Computed values

- Y5SbTe4 (space group I4/m): r2SCAN+rVV10 compression modulus 68 GPa
- Ga$_{3}$Ru$_{4}$W (space group Im$\bar{3}$m), spin-orbit: if heavy: the bands' velocities (r2SCAN, with PBEsol's spin-orbit correction) unscreened free-carrier plasma energy (r2SCAN meta-GGA, any SOC correction included) 4.15 eV
- AsBi$_{3}$Te$_{6}$ (space group R3m): HSE06+D3 (remark: without spin-orbit coupling) calculated E$_{g}$ 0.5 eV
- chalcopyrite CuAlSe2 (space group I-42d): fully quasi-harmonic phonons in HSE06 (with r2SCAN's k-mesh correction) full-QHA orientation-averaged linear expansion coefficient α$_{L}$ at 300 K with the HSE06 hybrid functional 9.8 ppm/K
- Mg$_{3}$Nb$_{2}$O$_{8}$ (space group C2/c): r2SCAN+U, under hydrostatic pressure bulk modulus from hydrostatic compression 144 GPa
- MoO$_{6}$Sr$_{3}$ (space group Cmc2$_{1}$), no spin: r²SCAN calculated E$_{g}$ 1.8 eV
- Cl$_{6}$CrCs$_{2}$Na (space group Fm$\bar{3}$m): HSE06 (remark: the magnetic order is undecided) net spin moment 0.0 μB per atom
- CsFI$_{2}$ (space group P4/mmm): r2SCAN+rVV10 wavenumber of the lowest optical phonon at the Γ point -39 cm^-1, wavenumber of the highest vibrational mode at the Brillouin zone center with TO–LO splitting 285 cm^-1
- anorpiment (arsenic(III) sulfide): r2SCAN+rVV10 lattice thermal conductivity along the most conductive direction at 300 K (BTE, r2SCAN) 2.03 W m⁻¹ K⁻¹
- Al$_{7}$N$_{8}$Sc (space group Cm): r²SCAN ε$_{∞}$ (r2SCAN) 4.52
- Cd8Te7S (space group F-43m): a calculation of effective masses (r2SCAN on HSE06's structure, without spin-orbit coupling) electron DOS mass 0.11 mₑ, DOS effective mass m$_{d}$* for holes 1.81 mₑ, avg. m$_{h}$* 0.64 mₑ, minimum interband spacing to the next-higher band over near-edge electron states 1.14 eV, smallest principal value of the conduction-band effective mass tensor 0.12 mₑ, heaviest principal electron mass 0.12 mₑ
- InNa$_{5}$S$_{4}$ (space group P2$_{1}$/m): r2SCAN+rVV10 atomic volume 23 Å³ per atom
- O$_{20}$Sn$_{7}$Zr$_{3}$ (space group Cmmm): HSE06 calculated smallest valence-to-conduction band separation at the same k-point 4.01 eV, calculated band gap in the presence of spin-orbit coupling 4.02 eV
- Lu6WO12 (space group R-3): r²SCAN density ρ 9.67 g/cc, decomposition energy ΔE$_{d}$ (compound minus competing phases) -9 meV/atom, crystal binding energy relative to isolated atoms 7.13 eV atom⁻¹
- BaSn2P2 (space group P42mc), (001) surface: r²SCAN (remark: may be polar) surface formation energy 0.6 J m-2
- LiNbO3-type ZnTiO3 (space group R3c): HSE06 atomic volume 10 Å³ per atom
- Rh$_{3}$Sb (space group Pmmn): r²SCAN (remark: the magnetic order is undecided) highest magnetic moment on any atom 0.36 Bohr magnetons, magnetization 0.14 T, absolute value of the spin polarization at E$_{F}$ 20 %, E(lowest non-FM order) − E(FM) 0.0 meV per magnetic atom
- rocksalt scandium antimonide: PBEsol, harmonic lowest non-acoustic phonon frequency at Γ using the PBEsol functional (negative values denote imaginary modes) 222 cm^-1, PBEsol wavenumber of the highest mode at q = 0 with no LO-TO correction 222 cm^-1, lowest cell-doubling zone-boundary phonon frequency from PBEsol (imaginary frequencies given as negative) 67 cm^-1, largest imaginary phonon frequency from PBEsol (shown as negative, 0 if none) 0 cm^-1, PBEsol highest phonon frequency ω$_{max}$ 240 cm^-1, average phonon wavenumber in GGA-PBEsol 153 cm^-1
- LiRbS$_{2}$Zn (space group I$\bar{4}$m2): r2SCAN+rVV10 net spin moment 0.0 μB per atom
- GeSTh (space group I4/mmm): r²SCAN formation energy per atom -1.6 eV atom⁻¹
- O$_{6}$Ta$_{2}$V (space group P4$_{2}$/mnm): r2SCAN+U with independent particles and r2SCAN+U's gap, at long wavelengths static birefringence Δn (IPA) 0.184, long-wavelength refractive index (IPA) 2.61
- WGe$_{2}$ (tungsten digermanide) (space group Pnma): r²SCAN shear modulus of elasticity 130 GPa, Young modulus 316 GPa
- OsSi$_{2}$ (osmium disilicide) (space group Cmce): r²SCAN absorption length at 30.4 nm (TDDFT) 31.7 nm, absorption length at 58.4 nm (TDDFT) 10.2 nm, TDDFT reflectance at 30.4 nm 0.66 %, TDDFT reflectance at 58.4 nm 36.9 %
- Bi$_{4}$In$_{2}$Se$_{9}$ (space group P$\bar{3}$c1): HSE06+D3 calculated smallest valence-to-conduction band separation at the same k-point 0.72 eV, density ρ 7.04 g/cc, decomposition energy ΔE$_{d}$ (compound minus competing phases) 87 meV/atom
- LiNbNiO$_{4}$ (space group P4$_{1}$22): r2SCAN+U formation energy per atom -2.4 eV atom⁻¹
- ScO$_{2}$ (scandium dioxide) (space group C2/m): DD-RSH-CAM calculated DD-RSH-CAM direct–fundamental gap difference E$_{g}$,dir − E$_{g}$ 0.16 eV
- GeO$_{4}$Ti (space group Cmmm): r2SCAN+rVV10 density ρ 5.20 g/cc, decomposition energy ΔE$_{d}$ (compound minus competing phases) 13 meV/atom, crystal binding energy relative to isolated atoms 6.02 eV atom⁻¹
- ZnTi5N6 (space group C2/m), (10-1) surface: r²SCAN workfunction 2.8 eV
- AgGeInSe$_{4}$ (space group I$\bar{4}$), temperature: 300, mass of: Ge, mass: 264.7: Boltzmann equation in r2SCAN, with Ge's mass set to 264.7 wave-like tunneling fraction of the lattice thermal conductivity at 300 K from the Boltzmann transport equation in r2SCAN with the mass of one element altered 2.24 %, relative weight of four-phonon processes in the scattering of heat-conducting phonons at 300 K after changing the mass of one atomic species (r2SCAN Boltzmann transport) 19.0 %, phonon mean free path at 50% cumulative lattice thermal conductivity at 300 K (BTE, r2SCAN, one element's mass changed) 62.9 nm, BTE-calculated LTC along the a axis at 300 K using r2SCAN with one element assigned a different mass 2.43 W m⁻¹ K⁻¹, κ$_{L}$ along b at 300 K (r2SCAN, phonon BTE, modified mass for one element) 2.43 W m⁻¹ K⁻¹, r²SCAN Boltzmann transport lattice thermal conductivity κ$_{lat}$ along c at 300 K with an artificial mass for one element 2.46 W m⁻¹ K⁻¹
- Au$_{3}$Pr$_{2}$Sb (space group Pmm2): r²SCAN formation energy per atom -0.9 eV atom⁻¹
- SeTeW (space group P$\bar{3}$m1): r2SCAN+D4 net spin moment 0.0 μB per atom
- GeSe$_{4}$Zn$_{2}$ (space group I$\bar{4}$2m): r2SCAN+rVV10 atomic volume 24 Å³ per atom